DFT results

r²SCAN+rVV10 predicts that the reaction Si-CH3 + H2 → Si-H + CH4 of one molecule with one Si-CH3 bond in amorphous Si40C44H60 (SiC:H, [H] = 42 at.%) (at one 1.88 Å bond picked for a low transition state and for a low product, with the attacked Si bonded to 2 C and 2 Si, and the leaving C to 3 H and 1 Si at angles of 108°, 109° and 114° to the bond) (remark: not checked against measurements; the glass is a bond-switching model) has a reactant complex energy with respect to the isolated molecule and the empty glass of 0.52 eV. r²SCAN+rVV10 gives a B1-MgO/B1-BeO (001) superlattice (layer thicknesses of 1 and 1 cation planes, stress-free P21 structure) (remark: not checked against measurements; the rock-salt cell is probably only metastable) a mean bond distance around Mg of 2.094 angstrom, a shortest Mg–X bond (X = any bonded atom) of 2.022 angstrom, an effective number of neighbours coordinating magnesium of 5.8, a max. Mg displacement from ideal site of 0.17 angstrom, a mean bond distance around Be of 1.559 angstrom and a shortest Be–X bond (X = any bonded atom) of 1.550 angstrom. r²SCAN gives an O atom (bonded to 1 In and 2 Zn; 2.60 Å from the defect) at interstitial H (charge -1; as a hydroxyl; nearest metals Zn at 2.4 Å, Zn at 2.4 Å, Zn at 2.5 Å, Zn at 2.5 Å and Ga at 2.6 Å) in a-InGaZnO4 at a low density of 4.75 g/cm³ (remark: not checked against measurements; a learned potential made the glass; it may ionize in a larger cell; metals trap two of the electrons, and in HSE06 such forms are almost never as stable as charge +1; without the cell's charged background, about 0.2 eV higher per unit of positive charge; with the core hole its sign may differ) an initial-state O 1s core-level binding energy shift relative to the O average in the defect-free film of -0.39 eV and an O 1s binding energy shift without final-state effects, relative to the same atom in the absence of the defect of -0.02 eV. rev-vdW-DF2//r²SCAN+rVV10 gives the removal of one surface atom as RuBr3(g) on initially bare Ru(0001), after adsorbing 4.0 Br per nm² (0.76 nm² cell) (remark: not checked against measurements; an upper bound) a removal energy of the most easily removed site found, with surface species providing any ligands of 9.85 eV. PBEsol on rescaled r²SCAN geometries predicts that a freestanding 1.76 nm thick membrane with (111) surface orientation, made of Rh [No. 225] (conduction along [1-21] at 300 K, 8 atomic planes thick) (remark: not checked against measurements; the relaxation wasn't fully converged; functionals differ widely on its moments) has a ballistic-limit G/W (chemical potential shift Δμ = -0.2 eV) of 45.0 G₀/nm, a ballistic-limit G/W (chemical potential shift Δμ = -0.1 eV) of 41.2 G₀/nm, a ballistic-limit G/W (chemical potential shift Δμ = +0.1 eV) of 41.6 G₀/nm and a ballistic-limit G/W (chemical potential shift Δμ = +0.2 eV) of 41.4 G₀/nm. RPBE + harmonic transition-state theory on rescaled r²SCAN geometries and vibrations gives F diffusing interstitially in Ti-Al compound TiAl3 [No. 139] (along [001], the slowest diffusion direction) (remark: not checked against measurements) a log10 of the diffusion coefficient in m²/s at 100 °C of -14.7, a log10 of the diffusion coefficient in m²/s at 400 °C of -11.0, a log10 of the diffusion coefficient in m²/s at 800 °C of -9.3, an Arrhenius activation energy Ea of diffusion at 400 °C of 0.62 eV and a log₁₀[D₀/(m² s⁻¹)] at 400 °C of -6.4. DD-PBE0 on HSE06 geometries predicts that Cu at the Zn position paired with a Zn vacancy defect in wurtzite ZnO (charge -2, spin 1/2, about Cs symmetry, nucleus: Zn with 4 O at 1.95 to 1.98 Å, 3.23 Å from the atom with the most spin, mean of 2 alike) has a ⁶⁷Zn electric quadrupole coupling e²qQ/h of 4.20 MHz and a spin-up minus spin-down electron count in the atom's Voronoi cell of -0.001 electrons. r²SCAN on r²SCAN+rVV10 geometries gives one CH4 molecule in hydrogenated amorphous carbon (a-C:H) with 36% H (modelled as C96H54) (remark: not checked against measurements; the glass is a bond-switching model; in some cells a lower path may be missing) a gas permeation barrier, taken as the maximum insertion energy along the easiest path through the glass with respect to the free gas (median of 5 supercells) of 2.74 eV and a median diffusion barrier over 5 cells (highest point on the lowest-barrier path through the glass, relative to the lowest-energy site) of 2.57 eV.